Calculated properties

monoclinic HfO2, S incorporated on the O sublattice paired with Sc incorporated on the Hf sublattice / PBE0 (remark: S_O–Sc_Hf(+5) may not be converged; the host may rearrange around S_O(+6); S_O(+6) may not be converged; a level of S_O–Sc_Hf may be missing) / association energy for (S_O-Sc_Hf)^••••• from S_O^•••••• + Sc_Hf′ (energy cost of separating the pair) 2.06 eV